First-principles data

[r2SCAN] Ca6NbO8 [#225]: bulk modulus = 110 GPa
[r2SCAN] MnHfN2 [P3m1]: bulk modulus = 184 GPa
[r2SCAN] Li4Si3(BF4)4F12 [I-43m]: bulk modulus = 21 GPa
[LDA] Ti5Fe3Rh5Sn5 [I-4m2]: bulk modulus = 181 GPa